BaO6PbSn2 (space group Fm-3m) by MACE-MPA-0 (machine-learned potential) -> formation enthalpy -1.92 eV/atom
Ba5S12Sr3Zn4 (space group Pm) by LDA (remark: doubtful: it includes the strain energy of another functional's geometry) -> enthalpy of mixing ΔH_mix from the Pnma end members Sr2ZnS3 and Ba2ZnS3 1.714 meV/atom
ScAlO3 (space group R-3c) by HSE06 -> computed band gap 5.70 eV
C4MoSi3 (space group P3m1) by PBEsol -> a 3.088 Å, unit-cell edge length c 10.58 Å